The reaction C6H15Si* + H2 → C6H16Si + H* at a full inhibitor layer of butyl(dimethylamino)dimethylsilane (bound by SiMe2(nBu)(NMe2) + H* → SiC6H15* + C2H7N; 0.7 per nm²) on methylated amorphous SiO₂ with 2.8 × 10¹⁴ Si-CH₃/cm² and 1.4 × 10¹⁴ OH/cm² (SiOCH model) (1.45 nm² of surface per supercell) was studied in r2SCAN+rVV10 (remark: one patch of a glass that a learned potential made; the slab may have a lower form), where its length of the new H-O bond in the product equals 0.96 Å. Within r2SCAN, B at the Σ3 (112)[11̄0] CTB in BCC Mo (interstitial solute, 1.37×10¹⁴ atoms/cm²) is found to have a shortest B-Mo distance of 2.08 Å, a Bader charge of the B solute of -1.12 e and an expansion normal to the boundary, relative to the clean one of 0.08 Å. Within HSE06 on r2SCAN geometries, an In atom (bonded to 6 O at 2.12 to 2.46 Å) in amorphous InGaZnO4 (cooled at 270 K/ps) (defect-free, quenched sample 6) (remark: such values missed their lab check, which had only other elements; a learned potential made the glass) is found to have a quadrupole coupling C_Q of ¹¹⁵In of 238 MHz. Interstitial N (Nᵢ) in wurtzite AlN in P6₃mc (net charge +1, S = 1 spin state, roughly Cs-symmetric) was studied in DD-PBE0 on HSE06 geometries (remark: such values missed their lab check; not corrected for spin contamination; values under 150 MHz may be the supercell's), where its zero-field splitting D (spin-spin part only) equals 18957 MHz and its size of the zero-field splitting E (spin-spin part only) equals 7 MHz. The etch step (*Si)2(*SiH)Si(OH) + H2O(g) + H2O(g) → (*Si)(*SiH)Si(OH)2 + *SiH + H2O(g) (H2O breaking the Si-Si back bond, with a second H2O as the proton's relay) on Si(100)-(2×1):H with one H on each dimer atom (periodic surface cell, 1.18 nm² in area) was studied in HSE06-D3(BJ)//r2SCAN+rVV10 (remark: not checked against measurements), where its co-adsorption energy of both molecules before reaction (negative if bound) equals -0.89 eV, its reaction energy (from the separated reactants to the separated products) equals -0.20 eV, its reaction energy (from the separated reactants to the separated products, at the best site found) equals -0.25 eV, its reaction energy (from the separated reactants to the adsorbed products, before desorption) equals -0.58 eV and its desorption energy of the gaseous product equals 0.38 eV. the reaction Ni(EtCp)2* → Ni(cyclo[C(CHCH3)CHCHCHCH])(EtCp)* + H* on Ni(111) was studied in optB88-vdW//rev-vdW-DF2 (remark: the same calculation in rev-vdW-DF2 missed its lab check), where its activation barrier from the adsorbed reactant equals 0.59 eV and its energy of the transition state relative to the gas-phase reactant equals -1.43 eV. Within optB88-vdW//rev-vdW-DF2, the reaction CH3I* → CH3* + I* on Co(0001) (remark: not checked against measurements) is found to have a reaction energy (each species adsorbed separately) of -1.55 eV. Within ωB97M-V//ωB97X-D3(BJ), gaseous Se(NMe2)⁺ (singlet, cation of: (dimethylamido)selenium) is found to have an electronic energy of the triplet relative to the singlet of 0.46 eV. wurtzite Al0.75Sc0.25N with Zn on 8.33% of the cation sites and Zr on 8.33% of the cation sites (stress-free, one quasi-random Al28Sc12Zr4Zn4N48 cell) was studied in PBEsol, where its static permittivity perpendicular to c (at fixed strain) equals 10.65 and its static permittivity along c (at fixed strain) equals 15.59. A C atom (in C2H5S; bonded to 3 H and C) of reacted EtSH (split into C2H5S (on Hf) and H (on O)) on bare monoclinic-phase HfO₂ (001) substrate (θ = 0.95 nm⁻²) was studied in PBEsol ΔSCF on r2SCAN+rVV10 geometries (remark: not checked against measurements; the surface is metastable, as it has a lower form; other products may be lower), where its core-level C 1s binding-energy shift (relative to C bonded to 3 H and C in gaseous EtSH) equals -0.74 eV. Within r2SCAN ΔSCF on r2SCAN+rVV10 geometries, a C atom (bonded to 3 H and Si; one of 2 alike) of intact adsorbed SiMe2Cl2 on (0001) face of ruthenium with 25% of its hcp hollows filled by oxygen in a 2×2 superstructure (θ = 0.99 nm⁻²) (remark: its lab check passed, but had no case like this; at best metastable, as a reacted form is lower) is found to have a core-level C 1s binding energy (from the Fermi level, calibrated to one measured line) of 284.40 eV. SiH₃(NiPr₂) adsorbed on TiN(111) with O occupying all sites of the next N layer (molecularly adsorbed at 1.08 per nm²) was studied in r2SCAN+rVV10 (remark: not checked against measurements; an idealized termination; at best metastable, as a reacted form is lower in r2SCAN+rVV10; a bond of the surface opens), where its adsorption energy (negative if bound) equals -0.87 eV.